We ran PBEsol on the (110) surface of CsPdCl3 (space group Ibam) (8.3 Å film) and found that its specific surface energy is 0.15 J m⁻².

When a tetragonal V<sub>3</sub>Ti(101) slab (space group P4/nmm) (d<sub>slab</sub> = 8.7 Å) is calculated with vdW-DF-C09 (remark: doubtful: it includes the strain energy of another functional's geometry), the specific surface energy is 2.94 J m⁻².

When a trigonal ZrMgSb<sub>2</sub>(10-10) slab (space group P-3m1) (d<sub>slab</sub> = 3.5 Å) is calculated with r2SCAN+SOC (remark: doubtful: it includes the strain energy of another functional's geometry), the specific surface energy is 0.93 J m⁻².

We ran r²SCAN on an orthorhombic AgPd<sub>4</sub>(001) slab (space group Immm) (d<sub>slab</sub> = 13.8 Å) and found that its specific surface energy is 1.82 J m⁻².

We ran LDA on a tetragonal GaCuPd(100) slab (space group I4mm) (d<sub>slab</sub> = 7.7 Å) (remark: doubtful: it includes the strain energy of another functional's geometry) and found that its specific surface energy is 1.71 J m⁻².

We ran PBEsol on a tetragonal SnPb<sub>4</sub>S<sub>5</sub>(110) slab (space group I4/m) (d<sub>slab</sub> = 13.1 Å) and found that its specific surface energy is 0.34 J m⁻².

We ran PBEsol on the (110) surface of Sn4GeSe5 (space group I4) (13.1 Å film) and found that its specific surface energy is 0.29 J m⁻².

We ran PBEsol on the (100) surface of NbFe4B2 (space group Cmmm) (5.0 Å film) and found that its specific surface energy is 3.57 J m⁻².

We ran rev-vdW-DF2 on the (10-10) surface of ScTi2Zn6 (space group P6/mmm) (12.7 Å film) (remark: doubtful: it includes the strain energy of another functional's geometry) and found that its specific surface energy is 1.68 J m⁻².

When a tetragonal Pd<sub>7</sub>LaAs<sub>2</sub>(100) slab (space group I4/mmm) (d<sub>slab</sub> = 8.3 Å) is calculated with HISS (remark: doubtful: it includes the strain energy of another functional's geometry), the specific surface energy is 1.03 J m⁻².

We ran MEAM (force field) on the (311) surface of L12 PtNi3 (space group Pm-3m) (6.5 Å film) and found that its specific surface energy is 2.03 J m⁻².

When a tetragonal GaRhRuTa(100) slab (space group I-4m2) (d<sub>slab</sub> = 6.2 Å) is calculated with PET-OMAD-S (machine-learned potential), the specific surface energy is 2.33 J m⁻².

When the (110) surface of MgPb4Se5 (space group C2/m) (12.0 Å film) is calculated with PBEsol, the specific surface energy is 0.45 J m⁻².

When the (110) Zr4CoAg surface (space group P4/mmm) (d_slab = 4.5 Å) is calculated with PET-OMat-S (machine-learned potential), the specific surface energy is 1.36 J m⁻².

When a rhombohedral CrTiC(11-20) slab (space group R3m) (d<sub>slab</sub> = 5.9 Å) is calculated with PBEsol, the specific surface energy is 3.24 J m⁻².

We ran LDA on a tetragonal NbSiSb(100) slab (space group P4/nmm) (d<sub>slab</sub> = 7.3 Å) (remark: doubtful: it includes the strain energy of another functional's geometry) and found that its specific surface energy is 1.93 J m⁻².

We ran HSE06 on a tetragonal InNa<sub>4</sub>Br<sub>5</sub>(100) slab (space group I4/m) (d<sub>slab</sub> = 19.2 Å) and found that its specific surface energy is 0.14 J m⁻².

We ran PBEsol on a tetragonal Rb<sub>2</sub>N<sub>3</sub>I(100) slab (space group P4/mbm) (d<sub>slab</sub> = 9.3 Å) and found that its specific surface energy is 0.17 J m⁻².

When a tetragonal PtTe(101) slab (space group P4<sub>2</sub>/mmc) (d<sub>slab</sub> = 3.4 Å) is calculated with HISS (remark: doubtful: it includes the strain energy of another functional's geometry), the specific surface energy is 0.86 J m⁻².

When a tetragonal AlAg<sub>3</sub>Au<sub>4</sub>(110) slab (space group P4/mmm) (d<sub>slab</sub> = 6.3 Å) is calculated with EAM (force field), the specific surface energy is 1.02 J m⁻².

We ran PBEsol on a hexagonal CuCaSb(11-20) slab (space group P6<sub>3</sub>/mmc) (d<sub>slab</sub> = 4.4 Å) and found that its specific surface energy is 0.93 J m⁻².

When a tetragonal Pt<sub>8</sub>Ta(001) slab (space group I4/mmm) (d<sub>slab</sub> = 5.9 Å) is calculated with HSE06 (remark: doubtful: it includes the strain energy of another functional's geometry), the specific surface energy is 2.34 J m⁻².

We ran r2SCAN+SOC on the (100) surface of YCu4Zn2 (space group I4/mmm) (15.9 Å film) (remark: doubtful: it includes the strain energy of another functional's geometry) and found that its specific surface energy is 1.54 J m⁻².

When a tetragonal Pt<sub>4</sub>Sr<sub>2</sub>Si<sub>3</sub>(100) slab (space group I-4m2) (d<sub>slab</sub> = 8.3 Å) is calculated with PBEsol, the specific surface energy is 1.20 J m⁻².

When a tetragonal CuYBC(100) slab (space group P4/nmm) (d<sub>slab</sub> = 3.5 Å) is calculated with LDA (remark: doubtful: it includes the strain energy of another functional's geometry), the specific surface energy is 2.03 J m⁻².

When the (110) surface of WIr2Ga (space group P4/mmm) (10.0 Å film) is calculated with PBEsol, the specific surface energy is 2.79 J m⁻².

We ran PBEsol on a cubic PdSrSi(001) slab (space group P2<sub>1</sub>3) (d<sub>slab</sub> = 6.5 Å) and found that its specific surface energy is 1.15 J m⁻².

We ran vdW-DF3-opt2 on a monoclinic Sn<sub>2</sub>Au<sub>3</sub>Pd<sub>2</sub>(010) slab (space group C2/m) (d<sub>slab</sub> = 8.7 Å) (remark: doubtful: it includes the strain energy of another functional's geometry) and found that its specific surface energy is 1.17 J m⁻².

When the (100) surface of Sc5PSe4 (space group I4/m) (8.5 Å film) is calculated with r²SCAN, the specific surface energy is 0.92 J m⁻².

We ran WC on a cubic AlCuIrNb(110) slab (space group F-43m) (d<sub>slab</sub> = 8.7 Å) (remark: doubtful: it includes the strain energy of another functional's geometry) and found that its specific surface energy is 2.13 J m⁻².

We ran HISS+SOC on the (100) surface of MgCd2Se3 (space group C2/m) (11.8 Å film) (remark: doubtful: it includes the strain energy of another functional's geometry) and found that its specific surface energy is 0.58 J m⁻².

When a cubic GaFeMnMo(110) slab (space group F-43m) (d<sub>slab</sub> = 6.1 Å) is calculated with MACE-MPA-0 (machine-learned potential), the specific surface energy is 1.96 J m⁻².